First-principles data

GGA-PBEsol gives Na₉TaV₂Te₁₂ in P3m1 (remark: doubtful: the cell and its end members may not have kept one structure) an energy of mixing ΔE_mix (reference states: Na₃VTe₄ and Na₃TaTe₄, both in space group I4̄3m) of 0.973 meV atom⁻¹.